First-principles data

## ordered Ge0.75Si0.25O2 [#5], -0.8% biaxial strain in the (010) plane
PBE results
directional harmonic mean hole mass ⟨1/mh*⟩⁻¹: 2.907 m0
total energy per atom referenced to zero strain: 0.508 meV per atom
mean in-plane normal stress in the tension-positive convention: -0.367 GPa

## CdZnTe2 [R3m]
PBE results
directional harmonic mean hole mass ⟨1/mh*⟩⁻¹: 0.154 m0

## ordered InP0.75As0.25 [#25]
r²SCAN results
directional harmonic mean hole mass ⟨1/mh*⟩⁻¹: 0.133 m0

## YScBN3 [#6]
r²SCAN results
directional harmonic mean hole mass ⟨1/mh*⟩⁻¹: 1.128 m0

## In3ScO6 [R3]
PBEsol results
remark: doubtful
directional harmonic mean hole mass ⟨1/mh*⟩⁻¹: 1.950 m0

## HfSi3O8 [C222]
PBEsol results
remark: doubtful
directional harmonic mean hole mass ⟨1/mh*⟩⁻¹: 2.414 m0

## Ba2SrTi3O9 [#65]
PW91 results
remark: doubtful
directional harmonic mean hole mass ⟨1/mh*⟩⁻¹: 1.154 m0

## Cs2AgSbBr6 [Fm-3m], on the lattice of Cs2AgSbI6
PBE results
directional harmonic mean hole mass ⟨1/mh*⟩⁻¹: 0.646 m0

## AgP2 [P21/c], +1% biaxial strain in the (001) plane
PBEsol+D3 results
directional harmonic mean hole mass ⟨1/mh*⟩⁻¹: 0.283 m0

## ordered Rb0.5K0.5NbO3 [#123]
PBE results
remark: doubtful
directional harmonic mean hole mass ⟨1/mh*⟩⁻¹: 1.518 m0

## monoclinic ZrO2 [P21/c]
r²SCAN results
remark: doubtful
directional harmonic mean hole mass ⟨1/mh*⟩⁻¹: 2.694 m0

## WMoS2Se2 [P-6m2]
LDA results
directional harmonic mean hole mass ⟨1/mh*⟩⁻¹: 0.749 m0

## KSbO2 [#166]
r²SCAN results
remark: doubtful: the gap is so narrow that the bands may be inverted
directional harmonic mean hole mass ⟨1/mh*⟩⁻¹: 1.901 m0

## α-tungstia [#129], +4.5% shear strain between [001] and [110]
WC results
remark: doubtful
directional harmonic mean hole mass ⟨1/mh*⟩⁻¹: 1.688 m0

## Ca2OF2 [#65]
PBEsol results
remark: doubtful
directional harmonic mean hole mass ⟨1/mh*⟩⁻¹: 2.548 m0

## ordered MoS1.5Se0.5 [#156], -1.5% biaxial strain in the (0001) plane
LAK results
directional harmonic mean hole mass ⟨1/mh*⟩⁻¹: 0.822 m0